DFT results

crystal, space group, case, method, remark, result, experiment
YRhGe2, "Immm, no. 71", -, r²SCAN, -, net magnetic moment 0.00 μB per atom, -
NbIr2, I41/amd, (112) surface, r²SCAN, -, surface energy 2.80 J/m², -
Ag2In2GeS6, "Cc, no. 9", -, r²SCAN+rVV10, -, density 4.69 g/cm³; energy above competing phases 0 meV/atom; cohesive energy 3.61 eV/atom, "density 4.6604 g/cm³ (monoclinic, calculated from X-ray cell, X-ray diffraction)"
KNi2S2, "P-3m1, no. 164", -, r²SCAN, the magnetic order is undecided, net magnetic moment 0.06 μB per atom, -